Relaxed structures from a DFT study of Be on Al's site at the As core of the perfect 60° dislocation in AlAs (F-43m)

They can include metastable forms and reference structures, such as a clean host or a free molecule. Learned potentials proposed many of the starting structures, and made any amorphous part.

The defect in the dipole's cell (Al287As288Be, net moment 1 μB), relaxed in r2SCAN:
576
Lattice="18.933 -19.7561 -0.9002 22.6942 19.7561 0.4501 0 0 16.0645" pbc="T T T"
As 24.819 -0.435 -0.264
As 23.018 -3.71 -0.01
Al 18.318 -2.871 -0.019
Al 25.327 -2.869 -0.009
Al 23.191 -6.176 0.125
As 16.071 -3.738 0.078
As 20.697 -16.884 0.193
Al 23.086 -16.071 0.168
As 23.224 -13.593 0.218
Al 25.583 -12.795 0.228
As 25.628 -10.294 0.213
Al 20.945 -9.462 0.214
As 20.881 -6.996 0.153
As 27.971 -6.917 0.183
Al 16.258 -6.184 0.226
Al 30.308 -5.989 0.241
As 30.354 -3.423 0.151
Al 16.148 -16.05 0.264
As 16.295 -13.593 0.327
Al 18.603 -12.751 0.261
As 18.636 -10.29 0.267
Al 27.964 -9.438 0.253
Al 14.067 -9.481 0.391
As 13.999 -7.052 0.402
Al 32.898 -2.758 0.447
As 11.101 -0.637 0.376
As 11.779 -10.296 0.515
Al 11.597 -3.005 0.455
Al 9.44 -6.343 0.621
As 40.502 -0.439 0.596
Al 35.976 0.44 0.642
As 7.133 -7.065 0.73
As 9.404 -3.952 0.731
As 33.582 -0.362 0.703
As 36.531 2.86 0.781
Al 5.169 -2.852 0.867
Al 32.194 3.946 0.949
Al 34.492 7.047 0.902
As 5.801 -0.448 1.048
Al 1.261 0.434 1.02
Al 8.26 0.351 1.034
As 32.175 6.345 1.004
As 8.893 2.768 1.146
As 29.932 3.112 1.064
Al 29.845 10.281 1.107
As 11.344 6.026 1.238
Al 27.585 7.077 1.174
As 13.678 9.465 1.244
As 27.544 9.498 1.199
Al 11.377 3.48 1.263
As 25.331 6.184 1.297
Al 13.672 6.945 1.302
As 20.685 9.449 1.328
Al 16.024 10.283 1.309
Al 22.991 10.289 1.296
As 23.045 12.747 1.326
As 16.088 12.77 1.311
Al 18.448 13.572 1.348
Al 25.352 13.604 1.28
As 16.26 2.851 1.439
Al 25.461 3.739 1.358
As 18.419 6.157 1.371
Al 20.727 6.987 1.359
As 18.653 16.037 1.408
As 25.536 16.056 1.36
Al 21.032 16.886 1.409
As 23.219 2.856 1.461
Al 18.567 3.691 1.462
As 14.415 -0.512 1.569
Al 16.661 0.399 1.65
As 21.351 -0.441 1.722
As 28.265 -0.366 1.731
Al 23.616 0.419 1.704
As 19.507 -3.714 2.011
As 26.617 -3.655 2.042
Al 21.79 -2.881 1.969
Al 30.257 0.918 2.004
As 24.402 -6.985 2.146
Al 14.903 -2.907 2.074
Al 28.962 -2.764 2.092
Al 19.575 -16.044 2.21
Al 22.07 -12.759 2.228
As 22.113 -10.286 2.221
Al 24.442 -9.467 2.212
As 17.416 -7.008 2.234
Al 19.701 -6.172 2.154
Al 26.727 -6.137 2.168
As 17.236 -16.901 2.256
As 19.737 -13.581 2.259
Al 15.198 -12.737 2.35
As 29.126 -10.32 2.277
Al 17.493 -9.46 2.281
As 31.481 -6.885 2.275
As 15.204 -10.296 2.386
Al 12.854 -6.263 2.431
Al 33.863 -6.134 2.413
As 12.725 -3.846 2.433
Al 10.626 -9.52 2.54
As 34.031 -3.652 2.461
Al 36.469 -2.863 2.518
As 10.588 -7.114 2.601
As 37.037 -0.439 2.634
Al 39.418 0.424 2.611
Al 6.045 -6.22 2.759
Al 8.428 -3.096 2.801
Al 32.661 0.697 2.75
Al 35.528 3.789 2.808
As 6.12 -3.787 2.864
As 33.235 3.064 2.929
As 35.596 6.217 2.89
As 2.317 -0.417 3.034
Al 4.706 0.428 3.043
Al 31.036 7.106 3.033
As 9.003 -0.721 3.104
As 5.263 2.861 3.099
Al 7.691 3.627 3.137
Al 28.781 3.902 3.1
As 30.998 9.513 3.093
As 7.797 6.12 3.157
As 28.745 6.31 3.164
Al 10.167 6.908 3.225
Al 12.51 10.338 3.233
Al 26.413 10.312 3.222
As 12.67 2.741 3.308
As 14.89 6.136 3.331
Al 24.178 7.008 3.31
As 17.195 9.45 3.324
As 24.127 9.458 3.296
Al 19.526 10.273 3.336
As 26.437 12.748 3.275
Al 21.922 13.58 3.342
As 26.612 2.903 3.368
Al 14.997 3.649 3.408
As 21.895 6.159 3.37
Al 17.22 6.972 3.366
As 19.591 12.74 3.352
As 22.129 16.039 3.407
Al 24.471 16.911 3.379
Al 13.13 0.282 3.482
As 19.772 2.859 3.491
Al 22.052 3.703 3.457
As 17.879 -0.439 3.701
Al 20.151 0.412 3.696
Al 27.045 0.491 3.693
As 24.819 -0.436 3.752
As 23.017 -3.712 4.006
Al 18.321 -2.873 4
Al 25.326 -2.869 4.007
Al 23.191 -6.179 4.141
As 16.076 -3.74 4.102
As 20.679 -16.879 4.217
Al 23.055 -16.049 4.21
As 23.214 -13.577 4.243
As 25.624 -10.285 4.234
Al 20.946 -9.465 4.231
As 20.881 -6.999 4.169
As 27.971 -6.92 4.198
Al 16.259 -6.185 4.245
As 30.354 -3.424 4.166
Al 16.152 -16.051 4.279
As 16.297 -13.593 4.344
Al 18.606 -12.753 4.277
Al 25.573 -12.78 4.26
As 18.637 -10.291 4.283
Al 27.964 -9.442 4.268
Al 30.307 -5.992 4.255
Al 14.067 -9.483 4.41
As 14 -7.054 4.425
As 11.101 -0.641 4.388
As 11.777 -10.292 4.529
Al 11.607 -3.02 4.463
Al 32.897 -2.759 4.461
Al 9.451 -6.374 4.644
As 40.482 -0.438 4.613
As 7.134 -7.068 4.743
As 33.585 -0.363 4.717
Al 35.979 0.44 4.654
As 9.43 -3.99 4.774
As 36.535 2.86 4.796
Al 5.152 -2.85 4.894
Al 34.492 7.05 4.917
Al 1.227 0.443 5.044
Al 32.195 3.945 4.964
As 32.176 6.344 5.019
As 5.734 -0.436 5.077
Al 8.165 0.348 5.097
As 29.933 3.111 5.079
Al 29.844 10.278 5.121
As 8.86 2.758 5.155
Al 27.586 7.076 5.19
As 27.543 9.497 5.214
Al 11.357 3.47 5.278
As 11.335 6.016 5.254
As 25.332 6.184 5.312
Al 13.666 6.938 5.318
As 20.682 9.448 5.343
As 13.674 9.459 5.259
Al 16.021 10.279 5.324
Al 22.989 10.289 5.312
As 23.041 12.747 5.342
As 16.086 12.767 5.326
Al 25.348 13.604 5.298
Al 25.462 3.739 5.374
As 18.415 6.154 5.385
Al 20.724 6.985 5.374
Al 18.446 13.57 5.363
As 18.651 16.036 5.421
As 25.524 16.057 5.378
Al 21.029 16.885 5.422
As 16.253 2.847 5.452
As 23.221 2.856 5.476
Al 18.563 3.688 5.475
As 14.396 -0.514 5.591
As 21.357 -0.442 5.74
As 28.266 -0.367 5.746
Al 16.649 0.396 5.664
Al 23.62 0.419 5.722
As 19.51 -3.716 6.03
Al 21.792 -2.882 5.986
Al 30.26 0.916 6.017
As 26.617 -3.655 6.057
Al 14.902 -2.906 6.094
Al 28.962 -2.765 6.107
Al 19.572 -16.042 6.24
As 22.112 -10.284 6.243
Al 24.442 -9.468 6.238
As 24.402 -6.985 6.165
Al 19.702 -6.173 6.171
Al 26.727 -6.137 6.184
As 17.234 -16.902 6.277
As 19.736 -13.579 6.281
Al 22.069 -12.757 6.259
As 29.125 -10.322 6.293
Al 17.493 -9.46 6.298
As 17.417 -7.008 6.253
As 31.479 -6.886 6.29
Al 15.198 -12.737 6.367
As 15.203 -10.296 6.405
Al 33.862 -6.135 6.428
Al 12.852 -6.26 6.451
As 12.722 -3.839 6.458
As 34.029 -3.653 6.476
Al 36.466 -2.864 6.533
Al 10.628 -9.526 6.562
As 10.591 -7.122 6.633
Al 39.406 0.424 6.631
As 37.029 -0.439 6.652
Al 6.043 -6.226 6.772
Al 8.421 -3.11 6.821
Al 32.664 0.696 6.765
Al 35.529 3.788 6.823
As 6.114 -3.794 6.878
As 33.236 3.064 6.944
As 35.597 6.217 6.905
Al 31.037 7.103 7.048
As 8.95 -0.727 7.142
As 2.28 -0.416 7.053
Al 4.655 0.437 7.072
As 5.252 2.862 7.122
Al 28.781 3.901 7.116
As 30.999 9.509 7.107
Al 7.683 3.622 7.161
As 7.794 6.116 7.177
As 28.745 6.308 7.179
Al 10.163 6.905 7.243
Al 12.508 10.336 7.249
Al 26.411 10.309 7.237
As 12.664 2.744 7.322
As 14.888 6.134 7.346
Al 24.177 7.007 7.325
As 17.193 9.448 7.339
As 24.126 9.456 7.312
As 26.434 12.745 7.29
As 26.612 2.903 7.384
Al 14.995 3.648 7.422
As 21.895 6.158 7.384
Al 17.219 6.97 7.381
Al 19.523 10.271 7.352
As 19.587 12.738 7.368
Al 21.917 13.578 7.358
As 22.118 16.037 7.422
Al 24.456 16.91 7.398
Al 13.107 0.287 7.503
As 19.773 2.859 7.503
Al 22.052 3.702 7.471
As 17.878 -0.439 7.712
Al 20.15 0.412 7.71
Al 27.047 0.491 7.71
As 24.821 -0.436 7.769
As 23.019 -3.711 8.023
Al 18.321 -2.873 8.017
Al 25.328 -2.869 8.023
As 16.074 -3.735 8.123
As 20.686 -16.882 8.241
Al 20.945 -9.463 8.25
As 20.881 -6.997 8.186
As 27.971 -6.919 8.213
Al 23.191 -6.177 8.158
As 30.354 -3.424 8.182
Al 16.149 -16.052 8.299
Al 23.074 -16.063 8.255
As 23.219 -13.587 8.268
Al 18.603 -12.752 8.297
Al 25.581 -12.798 8.293
As 18.636 -10.291 8.301
As 25.627 -10.296 8.255
Al 27.963 -9.441 8.285
Al 16.258 -6.182 8.263
Al 30.308 -5.991 8.271
As 16.296 -13.595 8.361
Al 14.067 -9.477 8.429
As 13.997 -7.045 8.447
As 11.057 -0.636 8.403
As 11.78 -10.298 8.548
Al 11.587 -3.016 8.484
Al 32.898 -2.759 8.478
As 40.469 -0.439 8.633
Al 9.443 -6.365 8.667
As 33.583 -0.362 8.735
Al 35.978 0.439 8.674
As 7.133 -7.078 8.754
As 9.41 -3.977 8.811
As 36.532 2.859 8.813
Al 5.139 -2.864 8.911
Al 34.493 7.046 8.934
Al 32.195 3.945 8.98
As 32.176 6.345 9.036
As 5.689 -0.446 9.079
Al 8.11 0.335 9.147
Al 1.212 0.443 9.07
As 29.932 3.112 9.096
Al 29.845 10.271 9.134
As 8.867 2.737 9.162
Al 27.585 7.073 9.205
As 27.542 9.493 9.228
Al 11.358 3.475 9.295
As 11.336 6.02 9.271
As 25.33 6.181 9.327
Al 13.668 6.941 9.334
As 13.675 9.461 9.275
Al 16.021 10.28 9.34
Al 22.988 10.286 9.327
As 16.084 12.767 9.341
Al 25.343 13.598 9.313
Al 25.461 3.738 9.39
As 18.418 6.156 9.399
Al 20.726 6.985 9.388
As 20.682 9.447 9.358
As 23.037 12.743 9.357
Al 18.444 13.57 9.379
As 18.644 16.035 9.437
As 25.512 16.05 9.392
Al 21.019 16.884 9.438
As 16.261 2.852 9.463
As 23.219 2.855 9.492
Al 18.569 3.69 9.488
As 14.395 -0.505 9.596
Al 16.653 0.4 9.674
Al 23.619 0.419 9.737
As 21.354 -0.441 9.756
As 28.266 -0.367 9.763
As 19.511 -3.715 10.046
Al 21.793 -2.881 10.002
Al 30.258 0.917 10.036
As 26.618 -3.655 10.074
Al 14.898 -2.899 10.113
Al 28.963 -2.764 10.124
As 24.403 -6.984 10.18
Al 19.702 -6.172 10.188
Al 26.728 -6.137 10.2
As 17.232 -16.902 10.295
Al 19.571 -16.044 10.257
As 19.735 -13.58 10.297
Al 22.068 -12.756 10.275
As 22.113 -10.283 10.259
As 29.127 -10.315 10.308
Al 17.493 -9.46 10.314
Al 24.443 -9.466 10.251
As 17.418 -7.008 10.269
As 31.481 -6.881 10.306
Al 15.197 -12.738 10.383
As 15.204 -10.297 10.419
Al 33.864 -6.132 10.445
Al 12.847 -6.242 10.472
As 12.711 -3.813 10.485
As 34.031 -3.65 10.494
Al 10.629 -9.527 10.576
As 10.593 -7.123 10.645
Al 36.468 -2.863 10.553
As 37.031 -0.439 10.673
Al 39.411 0.423 10.657
Al 6.038 -6.244 10.78
Al 32.663 0.696 10.782
Al 35.527 3.787 10.841
As 6.093 -3.825 10.89
Al 8.382 -3.075 10.851
As 35.596 6.215 10.923
As 33.234 3.064 10.961
As 2.272 -0.425 11.068
Al 4.668 0.394 11.117
Al 28.781 3.902 11.132
Al 31.036 7.106 11.065
As 30.998 9.513 11.126
As 5.293 2.827 11.15
Al 7.753 3.566 11.211
As 7.812 6.081 11.205
As 28.744 6.31 11.196
As 8.713 -0.666 11.296
As 12.689 2.794 11.343
Al 10.169 6.915 11.262
Al 24.176 7.003 11.341
As 24.122 9.45 11.327
Al 12.512 10.343 11.264
Al 26.408 10.3 11.251
As 26.428 12.732 11.303
As 26.612 2.903 11.4
Al 15.018 3.669 11.433
As 14.901 6.152 11.361
As 21.892 6.156 11.401
Al 17.229 6.979 11.396
As 17.198 9.455 11.355
Al 19.527 10.273 11.367
As 19.586 12.739 11.384
Al 21.915 13.576 11.374
As 22.108 16.034 11.437
Al 24.444 16.904 11.413
Al 13.155 0.355 11.505
As 19.77 2.858 11.521
Al 22.051 3.7 11.487
As 17.872 -0.438 11.727
Al 20.147 0.412 11.725
Al 27.046 0.492 11.726
As 24.82 -0.435 11.785
As 23.019 -3.71 12.039
Al 18.322 -2.871 12.031
Al 25.328 -2.869 12.04
As 16.076 -3.737 12.133
Al 23.08 -16.066 12.245
As 20.882 -6.996 12.202
As 27.972 -6.918 12.23
Al 23.191 -6.176 12.174
As 30.355 -3.423 12.199
As 20.692 -16.884 12.253
Al 16.147 -16.051 12.315
As 23.222 -13.588 12.278
Al 18.602 -12.751 12.312
Al 25.584 -12.792 12.293
As 18.637 -10.291 12.316
As 25.628 -10.292 12.266
Al 20.945 -9.462 12.264
Al 27.965 -9.44 12.301
Al 16.259 -6.184 12.277
Al 30.308 -5.99 12.288
As 11.068 -0.615 12.255
As 16.295 -13.594 12.377
Al 14.066 -9.48 12.441
As 13.999 -7.05 12.455
Al 11.562 -3.01 12.514
Al 32.898 -2.759 12.495
As 11.778 -10.296 12.565
Al 9.443 -6.374 12.675
As 40.487 -0.438 12.657
Al 35.977 0.439 12.692
As 7.129 -7.069 12.776
As 9.401 -3.987 12.804
As 33.582 -0.362 12.752
As 36.531 2.859 12.83
Al 5.076 -2.902 12.909
As 5.766 -0.58 13.022
Al 32.194 3.946 12.997
Al 34.492 7.047 12.951
Al 1.239 0.436 13.094
As 29.931 3.112 13.112
As 32.175 6.345 13.053
Be 9.381 0.516 13.204
As 9.048 2.74 13.188
Al 27.585 7.075 13.222
As 27.542 9.496 13.246
Al 29.843 10.278 13.155
Al 11.409 3.58 13.321
As 11.38 6.092 13.289
As 25.33 6.183 13.345
As 13.69 9.489 13.292
Al 22.983 10.276 13.344
Al 25.329 13.569 13.328
Al 25.461 3.739 13.406
As 18.415 6.154 13.418
Al 13.7 6.979 13.353
Al 20.724 6.981 13.406
As 20.677 9.441 13.376
Al 16.034 10.295 13.357
As 23.025 12.728 13.373
As 16.092 12.779 13.359
Al 18.451 13.576 13.397
As 25.471 16.007 13.404
As 16.256 2.853 13.484
As 23.219 2.856 13.508
Al 18.566 3.688 13.508
As 18.653 16.04 13.457
Al 21.03 16.886 13.461
As 14.378 -0.503 13.609
Al 16.643 0.4 13.688
As 21.354 -0.441 13.77
As 28.265 -0.366 13.78
Al 23.618 0.419 13.753
Al 21.792 -2.881 14.018
As 19.51 -3.714 14.061
As 26.618 -3.655 14.09
Al 14.895 -2.9 14.115
Al 28.963 -2.764 14.14
Al 30.257 0.918 14.053
As 24.403 -6.983 14.196
Al 19.702 -6.171 14.203
Al 26.728 -6.136 14.217
As 17.233 -16.901 14.309
Al 19.572 -16.043 14.265
As 19.736 -13.58 14.311
Al 22.069 -12.756 14.282
As 22.113 -10.283 14.273
As 29.129 -10.309 14.328
Al 17.492 -9.46 14.329
Al 24.443 -9.465 14.263
As 17.418 -7.008 14.283
As 31.482 -6.879 14.324
Al 15.197 -12.737 14.398
As 15.204 -10.297 14.433
Al 12.847 -6.254 14.477
Al 33.865 -6.13 14.463
As 12.715 -3.829 14.485
As 34.032 -3.649 14.511
Al 10.627 -9.524 14.594
Al 36.47 -2.862 14.57
As 10.589 -7.119 14.66
As 37.033 -0.438 14.689
Al 39.412 0.424 14.671
Al 6.051 -6.211 14.808
Al 8.419 -3.014 14.819
Al 32.661 0.697 14.799
As 6.123 -3.782 14.894
Al 35.526 3.788 14.857
As 35.596 6.216 14.939
As 9.069 -0.641 15.046
Al 4.797 0.383 15.047
As 33.234 3.064 14.978
As 2.355 -0.429 15.073
As 5.317 2.831 15.127
Al 7.77 3.581 15.149
Al 28.78 3.903 15.149
Al 31.036 7.106 15.082
As 30.997 9.513 15.143
As 7.818 6.093 15.196
As 28.744 6.31 15.213
Al 10.174 6.922 15.277
As 24.128 9.456 15.345
Al 12.514 10.346 15.283
Al 26.414 10.311 15.271
As 26.441 12.747 15.321
As 12.687 2.759 15.355
As 26.612 2.904 15.417
As 14.9 6.144 15.381
As 21.895 6.158 15.418
Al 17.227 6.976 15.416
Al 24.178 7.007 15.358
As 17.198 9.454 15.373
Al 19.527 10.274 15.386
As 19.59 12.741 15.402
Al 21.92 13.578 15.393
Al 24.466 16.908 15.431
As 19.771 2.859 15.539
Al 15.007 3.656 15.462
Al 22.051 3.702 15.505
As 22.124 16.037 15.459
Al 13.123 0.292 15.55
As 17.871 -0.437 15.74
Al 20.146 0.412 15.739
Al 27.045 0.492 15.742
